Calculated properties

r2SCAN meta-GGA predicts that a complex of substitutional Sb and an interstitial H atom in germanium-I (at the measured lattice, charge 0, atom: Sb with 4 Ge at 2.62 to 3.03 Å, part of the defect) has a net Bader charge on Sb in the ground state of 0.01 e.
r2SCAN meta-GGA predicts that a Sb substitutional on Zr in ZrB2 (zirconium boride) (space group #191) has a Sb Bader charge of 0.84 e, an atomic magnetic moment of antimony of 0 μB, a relaxation volume of 4.4 Å³, a nearest Sb–B separation of 2.61 angstrom and a nearest Sb–Zr separation of 3.15 angstrom.